DFT results

With r2SCAN with half a core hole, we obtain for an O atom (neighbours In at 2.08 Å (which has 4 O), In at 2.09 Å (5 O), In at 2.13 Å (3 O); 2.43 Å from the defect) at an O vacancy (charge 0; the missing O was bonded to 2 In and 1 Ga; nearest metals In at 1.5 Å, Ga at 1.7 Å, Zn at 2.5 Å, In at 2.7 Å and Ga at 3.0 Å) in low-density non-crystalline InGaZnO4 (mass density 4.75 g/cm³) (1 eV line broadening, absolute energy scale set by the measured peak of ZnO) (remark: not checked against measurements; a learned potential made the glass; includes a lasting rearrangement of the glass) an O K-edge absorption cross section at the 1st of 4 peaks of 1.44 Mb, an O K-edge XAS peak cross-section (peak 2 of 4) of 0.60 Mb, an absolute height of the 3rd of 4 oxygen K-edge absorption peaks of 0.70 Mb and an O K-edge XAS peak cross-section (peak 4 of 4) of 0.49 Mb.
With HSE06 hybrid DFT, we obtain for a Zr dopant on a Hf site paired with interstitial O in o-HfO2 in #29 (charge +1, spin 1/2, about C1 symmetry, nucleus: O with 2 Hf at 2.06 to 2.10 Å and 1 Zr at 2.18 Å, 3.4 Å from the atom with the most spin) (remark: this charge is never the stable one; the electron may be partly the host's own) a p-orbital spin population in the atom's PAW sphere of 0.019 electrons.
With GGA-PBEsol, we obtain for the band of the Si-H stretch of SiH3 bonded to Si (2 modes per cell) at the reacting site after the step Si2H6(g) → Si2H5* + H* (at two bonded surface atoms (bare Si and bare Ge)) on otherwise H-covered Si(110) (1.3 nm² cell) (remark: the product may have lower forms) a harmonic freq. (intensity-weighted avg.) of 2134 1/cm.
Calculations on the reaction Ga(CH3)2* + H* → GaCH3* + CH4(g) (elimination from an adsorbed fragment; the group's CH3 leaves with the other site's H) at two bonded surface atoms (In-H and N-Ga(CH3)2) on otherwise bare InN(10-10) (in-plane supercell area 1.61 nm²) with rev-vdW-DF2//r2SCAN+rVV10 (remark: not checked against measurements; a carrier lies partly on the slab's underside; the surface rearranged as it relaxed) yield a reaction barrier of 1.59 eV and an E_b,rev referenced to the adsorbed products of 1.78 eV.
Calculations on the F2 adsorption complex on clean Cu(100) (coverage 0.99 per nm², reacted: split into 2 × F (on Cu), 1 F-F bond opened) with RPBE yield a shortest bond from adsorbate F to surface Cu of 2.00 angstrom.
With TASK, we obtain for Ge dangling bond back-bonded to three Ge atoms, plus added F, near the nitrided GeO2/Ge(001) interface (at a depth of 0.9 Å in the Ge from interface 2) (remark: one site in one model; a metastable level in HSE06; a lower structure may be missing; the defect moves or rebonds away from this site; the same calculation in HSE06 missed its lab check) a -1/-2 CTL with respect to the VBM of Ge of 0.40 eV.
With HISS, we obtain for a vacancy of Zn in zinc-blende ZnSe in F-43m (net spin 0 μB at charge 0 and 1 μB at charge -1, in a metastable form at charge -1) (remark: one vibration describes it poorly; from an extrapolated curve; such barriers missed their lab check, and real ones can be far lower) a Marcus-theory energy barrier to electron capture, initial charge 0 of 0.01 eV, an E_b,p (classical, CC diagram, q = -1 before capture) of 0.39 eV and a Marcus barrier for hole capture in charge state -1 of 0.13 eV.
Calculations on a La dopant on a Hf site in zircon-type HfSiO4 (charge 0, spin 1/2, about C1 symmetry, nucleus: O with 1 Si at 1.59 Å, 1 Hf at 2.11 Å and 1 La at 2.45 Å, 2.41 Å from the atom with the most spin) with r2SCAN on HSE06 geometries (remark: the defect's images may have set the spin's place) yield an e²qQ/h for ¹⁷O of 3.53 MHz and an integrated spin magnetization in the atom's Voronoi volume of 0.105 electrons.